Calculated properties

1. tetragonal Y-Ag-Ga compound Y$_2$AgGa$_9$ (P4/mmm): DFT-r2SCAN mean Bader basin volume (Y) 15.5 Å³, mean Bader basin volume (Ag) 18.2 Å³, mean Bader basin volume (Ga) 19.4 Å³
2. orthorhombic barium aluminum chromium telluride (Ba$_2$AlCrTe$_5$) (Cmc2$_1$): r2SCAN+rVV10 mean Bader basin volume (Ba) 28.2 Å³, mean Bader basin volume (Al) 8.4 Å³, mean Bader basin volume (Cr) 13.4 Å³, mean Bader basin volume (Te) 44.4 Å³
3. cubic Ca-La-Zn-Al compound CaLaZnAl (F$\bar{4}$3m): DFT-r2SCAN mean Bader basin volume (Ca) 15.1 Å³, mean Bader basin volume (La) 26.4 Å³, mean Bader basin volume (Zn) 28.8 Å³, mean Bader basin volume (Al) 35.3 Å³
4. tetragonal palladium zinc antimonide (Pd$_6$ZnSb) (P4/mmm): DFT-r2SCAN mean Bader basin volume (Pd) 15.8 Å³, mean Bader basin volume (Zn) 11.5 Å³, mean Bader basin volume (Sb) 16.6 Å³
5. Ag6Zn3Al2 (R-3m): DFT-r2SCAN mean Bader basin volume (Ag) 18.0 Å³, mean Bader basin volume (Zn) 14.4 Å³, mean Bader basin volume (Al) 12.9 Å³
6. Na2LiAgI4 (Pmn21): r2SCAN+rVV10 mean Bader basin volume (Na) 11.1 Å³, mean Bader basin volume (Li) 4.1 Å³, mean Bader basin volume (Ag) 25.7 Å³, mean Bader basin volume (I) 59.6 Å³
7. SrLuCuTe3 (Cmcm): r2SCAN+rVV10 mean Bader basin volume (Sr) 20.3 Å³, mean Bader basin volume (Lu) 15.4 Å³, mean Bader basin volume (Cu) 15.8 Å³, mean Bader basin volume (Te) 40.0 Å³
8. tetragonal Sr-Rh-Pt-Sn compound SrRhPtSn$_2$ (P4/nmm): DFT-r2SCAN mean Bader basin volume (Sr) 18.9 Å³, mean Bader basin volume (Rh) 22.8 Å³, mean Bader basin volume (Pt) 28.2 Å³, mean Bader basin volume (Sn) 21.5 Å³
9. monoclinic BiZnO$_2$F (P2$_1$/m): r2SCAN+rVV10 mean Bader basin volume (Bi) 20.8 Å³, mean Bader basin volume (Zn) 9.9 Å³, mean Bader basin volume (O) 13.0 Å³, mean Bader basin volume (F) 14.9 Å³
10. orthorhombic potassium lithium strontium bromide (K$_2$LiSrBr$_5$) (Cmc2$_1$): r2SCAN+rVV10 mean Bader basin volume (K) 21.9 Å³, mean Bader basin volume (Li) 3.9 Å³, mean Bader basin volume (Sr) 19.3 Å³, mean Bader basin volume (Br) 43.1 Å³
11. CaPdZnSi2 (I-4m2): DFT-r2SCAN mean Bader basin volume (Ca) 13.2 Å³, mean Bader basin volume (Pd) 20.8 Å³, mean Bader basin volume (Zn) 14.5 Å³, mean Bader basin volume (Si) 19.1 Å³
12. rhombohedral Li$_2$BiIO$_6$ (R$\bar{3}$): DFT-r2SCAN mean Bader basin volume (Li) 3.0 Å³, mean Bader basin volume (Bi) 18.1 Å³, mean Bader basin volume (I) 8.4 Å³, mean Bader basin volume (O) 14.8 Å³
13. monoclinic NbAsSe$_5$ (P2$_1$/m): r2SCAN+rVV10 mean Bader basin volume (Nb) 13.1 Å³, mean Bader basin volume (As) 16.2 Å³, mean Bader basin volume (Se) 26.2 Å³
14. monoclinic CuPO$_4$ (Cc): r2SCAN+rVV10 mean Bader basin volume (Cu) 8.9 Å³, mean Bader basin volume (P) 2.8 Å³, mean Bader basin volume (O) 14.2 Å³
15. Ni5Ga3Ge2 (Cmcm): DFT-r2SCAN mean Bader basin volume (Ni) 11.7 Å³, mean Bader basin volume (Ga) 13.3 Å³, mean Bader basin volume (Ge) 14.7 Å³
16. SrPdGe2 (R-3m): DFT-r2SCAN mean Bader basin volume (Sr) 19.7 Å³, mean Bader basin volume (Pd) 22.0 Å³, mean Bader basin volume (Ge) 23.1 Å³
17. monoclinic Y-Ni-Pd compound Y$_3$NiPd (C2/m): DFT-r2SCAN mean Bader basin volume (Y) 19.6 Å³, mean Bader basin volume (Ni) 27.7 Å³, mean Bader basin volume (Pd) 32.2 Å³
18. tetragonal Fe-Ir compound Fe$_4$Ir (I4/m): DFT-r2SCAN mean Bader basin volume (Fe) 11.1 Å³, mean Bader basin volume (Ir) 18.1 Å³
19. trigonal Ba-Ag-In compound Ba$_2$Ag$_6$In (P$\bar{3}$m1): DFT-r2SCAN mean Bader basin volume (Ba) 26.8 Å³, mean Bader basin volume (Ag) 23.9 Å³, mean Bader basin volume (In) 27.3 Å³
20. MnGaIrO6 (C2/c): r2SCAN+U mean Bader basin volume (Mn) 8.1 Å³, mean Bader basin volume (Ga) 6.7 Å³, mean Bader basin volume (Ir) 10.6 Å³, mean Bader basin volume (O) 11.2 Å³
21. trigonal indium gallium telluride (InGaTe) (P3m1): r2SCAN+rVV10 mean Bader basin volume (In) 25.0 Å³, mean Bader basin volume (Ga) 20.6 Å³, mean Bader basin volume (Te) 34.8 Å³
22. cubic Ti-Pt-Zn-Al compound TiPtZnAl (F$\bar{4}$3m): DFT-r2SCAN mean Bader basin volume (Ti) 9.9 Å³, mean Bader basin volume (Pt) 26.9 Å³, mean Bader basin volume (Zn) 15.3 Å³, mean Bader basin volume (Al) 7.5 Å³
23. rhombohedral Y$_8$P$_3$OSe$_4$ (R$\bar{3}$m): DFT-r2SCAN mean Bader basin volume (Y) 15.6 Å³, mean Bader basin volume (P) 29.6 Å³, mean Bader basin volume (O) 17.6 Å³, mean Bader basin volume (Se) 31.5 Å³
24. hexagonal La-In-Sn compound La$_{10}$In$_3$Sn$_3$ (P$\bar{6}$2m): DFT-r2SCAN mean Bader basin volume (La) 29.7 Å³, mean Bader basin volume (In) 43.8 Å³, mean Bader basin volume (Sn) 43.3 Å³